Computed values

At the r2SCAN level, CaZr2O5 (space group No. 63) shows a static dielectric constant of 12.6.